Computed values

1. InN, interstitial iron (Fe_i), charge state +2, 4 unpaired electrons, free-carrier scattering neglected, defect concentration 1 × 10²⁰ cm⁻³, directionally averaged: PBEsol (partly with r²SCAN force constants) + T-matrix and Boltzmann transport (remark: the same calculation in r2SCAN missed its lab check on dopants that give free carriers; the defect's scattering is probably a little low; leaves out scattering by the defect's spin or reorientation; the host's gap nearly or wholly closes in this functional) reduction of the lattice thermal conductivity at 300 K 55 %, added thermal resistivity at 300 K 11 m K/kW
2. Ni at the Rh(111)/3C-SiC(111) coincidence interface with Si-terminated SiC, 0.75 nm² of interface per solute atom, surface cell ratio 4:3, relative rotation 30°, residual SiC strain 0.7% / 0.7%: RPBE (remark: the same calculation in r2SCAN missed its lab check; an idealized interface, with no sites tried inside the SiC; the conductor would break within itself first) Rice-Wang change in the work of separation per solute atom (negative if embrittling) (solute on the Rh fracture surface) -0.02 eV
3. unsupported 5-cation-layer Hf0.5Zr0.5O2 (211) slab cleaved from the antipolar Pbca phase, hkl for a 10.0 × 5.2 × 5.1 Å cell, Hf/Zr planes alternating, 4 × (O → NH) per face per 90 Å²: r²SCAN+rVV10 (remark: not checked against measurements; sensitive to the arrangement of H) mean bond length of N bound to 4 cations (at the face with the lower vacuum level) 2.12 Å, mean Bader charge of N bound to 4 cations (at the face with the lower vacuum level) -1.68 e, mean bond length of NH bound to 3 cations (at the face with the lower vacuum level) 2.27 Å, mean Bader charge of NH bound to 3 cations (at the face with the lower vacuum level) -1.22 e, mean bond length of NH2 bound to 2 cations (at the face with the lower vacuum level) 2.32 Å, mean Bader charge of NH2 bound to 2 cations (at the face with the lower vacuum level) -0.64 e
4. Hf2Si2O5N2 (amorphous), reaction Hf-N + H2 → Hf-H + H-N of one molecule with one Hf-N bond, saddle-point configuration for scission of one 2.41 Å bond selected as typical, 5 O and 3 N on the attacked Hf, 2 Si and 2 Hf on the outgoing N, whose other bonds start at 90°, 97° and 129° to it: r²SCAN+rVV10 (remark: a learned potential made the glass; other bonds change too; the attacked bond doesn't fully break; the product is barely a minimum) distance from the attacked Hf to the leaving N 2.52 Å, distance from the attacked Hf to the molecule's attacking H 2.32 Å, distance from the molecule's attacking H to the transferred H 0.99 Å, distance from the leaving N to the transferred H 1.24 Å
5. bare (100)-oriented copper surface, N atom (bonded to O, and to 4 Cu of the surface) of intact adsorbed NO, adsorbate coverage of 0.99 per nm²: RPBE ΔSCF on r²SCAN+rVV10 geometries core-level N 1s binding energy (from the Fermi level, calibrated to one measured line) 399.22 eV
6. silicon (111) surface terminated with one OH group per outermost atom, band of the antisymmetric Si-C stretch of CH3 bonded to Si (mixed with the rock of CH3 bonded to Si; 2 modes per cell) at the reacting site after the step O-H* + SiMe3(NMe2) → O-SiMe3* + HNMe2, lateral cell size 1.2 nm²: r²SCAN+rVV10 (remark: an idealized termination; the product may have lower forms) mean length of the stretching bonds 1.862 Å, Cartesian force constant between the bond's two atoms (along the bond) 15.0 eV/Å², share of the named motion in the band 49 %
7. Si0.5Ge0.5(100)-(2×1), with one H on each dimer atom, etch step (*Ge)GeH3 → *GeH + GeH2(g) (GeH2 leaving; once the site has reacted with 2 H2), 1.22 nm² cell: HSE06-D3(BJ)//r²SCAN+rVV10 (remark: r2SCAN+rVV10 missed its lab check on barriers; a lower path may exist; one random arrangement of the alloy; the products lie above the transition state; the saddle covers only part of the step) activation barrier 1.51 eV, overall barrier (largest rise from any state to a later one, desorption included) 2.28 eV
8. reaction HfH(cyclo[CCHCHCHCH])(NH)* → HfH(cyclo[CCHCHCHCH])* + NH* on Hf/N-terminated HfN(100): rev-vdW-DF2 (remark: this method missed its lab check) activation barrier from the adsorbed reactant 2.30 eV
9. orthorhombic TiSi2 (space group Cmcm, No. 63), vacancy-mediated osmium diffusion, Ti-site substitution plus Ti vacancy, a < c < b cell convention: optB86b-vdW on r²SCAN geometries (remark: not checked against measurements; an upper bound; activation energies built on it missed their lab check) migration barrier (along [100]) 4.15 eV, upper bound on the migration barrier (within the (010) plane) 4.72 eV, upper bound on the migration barrier (in all three dimensions) 6.28 eV, top of the highest hop in which the guest moves (above the lowest guest-vacancy pair) 3.67 eV
10. OH-terminated monoclinic HfO2(001) (7.6 bridging OH nm⁻²), band of the antisymmetric Mo-O stretch of O bonded to two Hf and Mo (mixed with the skeletal bend at Hf bonded to seven O; skeletal bend at Mo bonded to five O; the higher in wavenumber of 2 such; one mode per cell) at the reacting site after the step O-H* + O-MoO2Cl* → (O)2MoO2* + HCl (earlier: MoO2Cl2 binds at O-H and loses Cl as HCl), lateral cell size 1.1 nm²: rev-vdW-DF2 (remark: not checked against measurements; the product may have lower forms; less sure, as it couples to atoms that were held) infrared intensity (per cell, field normal to the surface) 10 km/mol
11. Ru(CH2CHCHCH2)(PhEt) adsorbed on Ru(0001) precovered with 7.5 O per nm², 1.59 nm² cell, PhEt: ethylbenzene: r²SCAN+rVV10//rev-vdW-DF2 (remark: the same calculation in rev-vdW-DF2 missed its lab check on clean surfaces; an adsorbate's ring lies on the surface, and has nearly left its metal; an adsorbed state may be short-lived; a bond is so stretched that an adsorbate may be little more than its pieces) change in adsorption energy from the clean surface (positive if weaker) 1.16 eV
12. tetragonal Ru2Al3 (space group I4/mmm, No. 139), randomly placed Ru atoms on Al sites, 10% Al-site defects, equivalent to 6.0 in every 100 lattice sites, spins initialized ferromagnetically, lattice vibrations neglected, direction-averaged: r²SCAN + Kubo-Greenwood on PBEsol geometries (remark: this functional tends to overestimate metals' moments) residual resistivity of one spin channel alone (spin parallel to the starting moments) 400 μΩ cm, residual resistivity of one spin channel alone (spin antiparallel to the starting moments) 390 μΩ cm